| Crystal | System | Method | Core-level Mo 3d5/2 binding energy (from the Fermi level, calibrated to one measured line) [eV] | Core-level Mo 3d5/2 binding-energy shift (relative to the substrate's own line) [eV] | Initial-state part of the Mo 3d5/2 shift (relative to the substrate's own line) [eV] | Final-state (screening) part of the Mo 3d5/2 shift (relative to the substrate's own line) [eV] |
|---|---|---|---|---|---|---|
| bare Mo(110) slab | surface Mo atom (bonded to 10 Mo, and to C of the adsorbate; 0.1 Å above the adsorbate-free surface's top heavy atom; one of 2 alike) beside intact adsorbed C2H2, coverage 0.89 per nm² | r2SCAN ΔSCF on r2SCAN+rVV10 geometries | 227.80 | -0.10 | -0.01 | -0.09 |